{"formula": "In2GaP3", "sg": "Imm2", "case": "+0.8% uniaxial strain along [010]", "xc": "PBEsol+D3", "mean electron effective mass [electron masses]": 0.07}
{"formula": "trigonal Ga4Al2P3As3", "sg": "P3m1, No. 156", "case": "-0.5% [11-20] uniaxial strain", "xc": "DFT (LDA)", "mean electron effective mass [electron masses]": 0.11}
{"formula": "hexagonal ordered W0.5Mo0.5O2", "sg": "P-6m2, No. 187", "case": "under biaxial strain of -2% in the (0001) plane", "xc": "GW (G0W0 from PBE)", "calculated band gap [eV]": 1.6}
{"formula": "tetragonal Sr2ZrRuO6", "sg": "I4/m, No. 87", "case": "under biaxial strain of -2% in the (001) plane", "xc": "DFT-PBEsol", "density of states within about 0.2 eV of the Fermi level [states/eV per atom]": 0.260, "spin polarisation near the Fermi level [%]": -93.43, "largest spin moment on one atom [μB]": 1.041, "energy relative to the unstrained cell [meV/atom]": 11.21, "mean in-plane stress, positive in tension [GPa]": -6.900}